r2SCAN run on MgMnF6 (space group R-3), at 10 GPa finished: unit-cell parameter a = 4.578 Å, unit-cell parameter c = 13.00 Å, theoretical density = 4.081 g cm⁻³, average nearest-neighbor distance = 1.811 Å, average of the 6 shortest interatomic distances from the Mn site = 1.794 Å; vs observed: MgMnF6 (LiSbF6 type, R-3) at ambient pressure: density 3.39 g/cm³ (X-ray density)
PET-OMat-S (machine-learned potential) run on monoclinic Bi3Se2S2 (space group No. 12) finished: formation energy = -0.27 eV atom⁻¹
PBEsol run on trigonal YLuAl2O6 (space group No. 164) finished: direction-averaged hole mass mh (harmonic mean) = 1.219 mₑ, optical transition energy (median) = 10.03 eV
r2SCAN run on rhombohedral Nb2W5 (space group No. 166), (11-20)-plane biaxial strain: -2% finished: unit-cell parameter c = 19.08 Å, theoretical density = 16.28 g cm⁻³, average nearest-neighbor distance = 2.692 Å, distance from niobium to the closest atom in its first coordination shell = 2.718 Å, maximum first-shell Nb–neighbour separation r_max = 2.800 Å, strain perpendicular to the (11-20) plane = 1.929 %
vdW-DF-C09 run on orthorhombic Y3GaSe2 (space group No. 71) finished: average DOS within approximately ±0.2 eV of the Fermi level = 0.235 states/eV per atom
MACE-MPA-0 (machine-learned potential) run on cubic MnZnGa4O8 (space group No. 216), (111)-plane biaxial strain: +1% finished: V/N = 11.2 Å^3/atom
HSE06 run on monoclinic Ag2PuCl6 (space group No. 12) (remark: doubtful) finished: conduction-band effective mass = 6.36 mₑ
r2SCAN run on monoclinic K2Ga2As3 (space group No. 14), uniaxially strained by +0.75% along [100] finished: conduction-band effective mass = 0.19 mₑ
r2SCAN run on LiAu2F6 (space group P321) finished: V/N = 14.3 Å^3/atom
r2SCAN run on CoSc2O (space group R-3m) finished: V/N = 13.6 Å^3/atom
PBEsol run on hexagonal CaCuAs (space group No. 194) finished: V/N = 19.4 Å^3/atom
r2SCAN run on ZrTa2Fe3 (space group P4/mmm), spins ferromagnetic finished: unit-cell parameter a = 3.087 Å, unit-cell parameter c = 9.416 Å, theoretical density = 11.48 g cm⁻³, average nearest-neighbor distance = 2.651 Å